Formula  Space group  Functional  Plasma energy ħω_p [eV]  rms Fermi velocity ⟨v_F²⟩^(1/2) [×10⁵ m/s]  ρ·λ [×10⁻¹⁶ Ω m²]  Minimum plasma frequency [eV]  ħω_p (max) [eV]  Resistivity × MFP along the best axis [×10⁻¹⁶ Ω m²]
monoclinic AgTa$_4$S$_8$  #6  r²SCAN+rVV10  2.17  3.05  32.6  0.44  3.19  15.3